Calculated properties

According to MS-PBEl, intermetallic TaWMo<sub>4</sub>(100) (Cmmm, #65) (4.5 Å thin film) has a work function of 4.36 eV.
At the DFT (r2SCAN) level, intermetallic Mg<sub>3</sub>La<sub>3</sub>Au<sub>2</sub>In(10-10) (P-62m, #189) (13.1 Å thin film) shows a work function of 2.80 eV.
According to DFT (r2SCAN), the (001) surface of Ta5Sb4 (I4/m) (7.0 Å film) has a work function of 4.58 eV.
According to r²SCAN+SOC, the (110) surface of Y4RuPt3 (P4/mmm) (9.7 Å film) has a work function of 3.42 eV.